First-principles data

HSE06 gives Ag on Ga's site in wurtzite GaN (P63mc) (charge 0, spin 1, about Cs symmetry, nucleus: Ga with 4 N at 1.93 to 1.95 Å, 1.93 Å from the atom with the most spin, mean of 2 alike) (remark: the isotropic part lacks core polarization) a smallest-magnitude principal value of the ⁶⁹Ga hyperfine tensor of -34.5 MHz, a ⁶⁹Ga principal hyperfine coupling constant (second largest in magnitude) of -34.7 MHz and a largest-magnitude principal value of the ⁶⁹Ga hyperfine tensor of -36.1 MHz.